{"formula": "Sr₃PbZr₄Se₁₂", "sg": "Pm", "xc": "PBEsol", "remark": "doubtful: the cell and its end members may not have kept one structure", "ΔE_mix vs. Pnma SrZrSe₃ and Pnma PbZrSe₃ [meV atom⁻¹]": 8.163}